First-principles data

Task: estimate the optB88-vdW//rev-vdW-DF2 result for the Rh(CH2CHCH)* → Rh* + CH2CHCH* step on aluminum/rhodium-terminated RhAl(110) (remark: this method puts whole depositions too far uphill).
Answer: ΔE_r (each adsorbed species calculated separately) 0.64 eV